Calculated properties

## Sr6AlGaO2 (strontium aluminum gallium oxide) (Fm-3m)
MACE-MPA-0 (machine-learned potential) results
remark: doubtful: the cell and its end members may not have kept one structure
ΔH_mix relative to Sr3GaO (Pm-3m) and Sr3AlO (Pm-3m): -0.199 meV atom⁻¹